First-principles data

Q: What does r²SCAN give for Co substituting for Ge in stannite Cu$_2$HgGeS$_4$ (1/5 substitution)?
A: The substitution energy is 0.5 eV.

Task: estimate the HSE result for F substituting for N (next to 3 Mg and 3 Ta) in Mg4Ta3MnN8 (R-3m) (1 in 16) (remark: doubtful: it includes the strain energy of another functional's geometry).
Answer: substitution energy 0.3 eV

Q: What does r²SCAN+SOC give for Ti substituting for Hf in full-Heusler HfNi$_2$Sn (1/8 substitution)?
A: The substitution energy is 0.2 eV.

Q: What does PET-OMat-S (machine-learned potential) give for Hg substituting for Mg in MgLa$_2$Cu$_4$Si$_3$ (P$\bar{4}$m2, tetragonal) (1/4 substitution)?
A: The substitution energy is 0.4 eV.

Task: estimate the HSE result for Ti substituting for Nb in CrSi2-type niobium digermanide (1/9 substitution).
Answer: substitution energy -0.2 eV

Q: What does LAK give for Re substituting for W in HfWSi (Pnma) (1 in 8) (remark: doubtful: it includes the strain energy of another functional's geometry)?
A: The substitution energy is -0.1 eV.

Task: estimate the LDA result for Sc substituting for Fe in tetragonal iron disilicide (1/8 substitution) (remark: doubtful: it includes the strain energy of another functional's geometry).
Answer: substitution energy 3.3 eV

Task: estimate the GGA-PBEsol result for Al substituting for Ge (next to 1 Ga and 2 Ge) in Ca$_3$Ga$_2$Ge$_4$ (C2/m, monoclinic) (1/12 substitution).
Answer: substitution energy 0.4 eV

Task: estimate the r²SCAN+D3(BJ)-ATM result for Al substituting for Si (next to 3 Mo, 5 Si and 2 W) in W$_3$MoGe$_2$Si$_6$ (C2/m, monoclinic) (1/18 substitution).
Answer: substitution energy 0.0 eV

Task: estimate the GGA-PBEsol result for Sb substituting for Nb in Zr5NbCN5 (P4/mmm) (1 in 4).
Answer: substitution energy 5.2 eV

Task: estimate the r²SCAN result for Ga substituting for Si (6-fold site) in Ti$_2$MoC$_2$Si (P3m1, trigonal) (1/8 substitution) (remark: doubtful: the cells may differ in a second way, such as a distortion that only some of them made, so their differences needn't come from the stated change).
Answer: substitution energy -0.1 eV

Task: estimate the r²SCAN+D4 result for Ga substituting for Cd in AgCuCdSiTe$_4$ (I$\bar{4}$, tetragonal) (1/5 substitution) (remark: doubtful).
Answer: substitution energy 1.0 eV